* orthorhombic Co₅WTa₂ (space group Pmmm, no. 47), at 4 GPa: r²SCAN d_max from Co to its first coordination shell 2.712 Å, volume strain ε_V -1.441 %
* orthorhombic AgCuCo₆ (space group Pmm2, no. 25), at 5 GPa: r²SCAN d_max from Co to its first coordination shell 2.756 Å, volume strain ε_V -2.595 %